First-principles data

When Fe4Ni2AlGa intermetallic (No. 115) is calculated with r2SCAN, the net magnetization is 1.30 Bohr magnetons per atom.
When ScNbNi4Al2 (P-6m2) is calculated with HSE06 (remark: without LO-TO splitting), the highest phonon wavenumber at q = 0 (without LO–TO splitting) is 367 cm⁻¹.
We ran LC-ωPBE on HfZr2S5Te (No. 1) (biaxial ε_∥ = -2%, (001) plane) and found that its calculated VBM–CBM gap is 5.54 eV.
We ran LDA on cadmium rhodium cobalt carbide (CdRhCo2C) (No. 123) and found that its calculated VBM–CBM gap is 0.00 eV.